Simulation summary

Formula  Symmetry  Case  Method  Average volume per atom [A^3/atom]
intermetallic AgCuIn2  No. 187  -  SOGGA  18.3
intermetallic ZnRuPt3  No. 10  superlattice period 1 + 1  PBEsol  14.4
strontium gold silicide SrAuSi  No. 187  -  PBEsol  23.9
intermetallic MoWIr2Co4  No. 38  superlattice period 1 + 1  r2SCAN  12.7
chromium molybdenum germanide Cr3Mo3Ge2  No. 148  superlattice period 2 + 2  r2SCAN  13.5
CaIrPtSiGe  No. 11  superlattice period 2 + 2  r2SCAN  17.6
intermetallic Zr3Au2In  No. 123  -  r2SCAN  20.4
intermetallic AuCu2  No. 63  -  MACE-MPA-0 (machine-learned potential)  14.2